{"compound": "amorphous InGaZnO₄ with a low mass density of 5.24 g cm⁻³", "system": "H atom (neighbours In at 1.79 Å (which has 4 O); nearest O at 2.79 and 2.79 Å) at interstitial H (charge -1; as H on metal; nearest metals In at 1.8 Å, In at 2.8 Å, Ga at 3.0 Å, Zn at 3.2 Å and In at 3.3 Å)", "method": "r2SCAN", "remark": "such values missed their lab check, which had only other elements; a learned potential made the glass; usually not the lowest form at this charge; includes a lasting rearrangement of the glass", "²H quadrupole coupling constant C_Q [MHz]": 0.047, "asymmetry ηQ of the quadrupole coupling tensor": 0.15}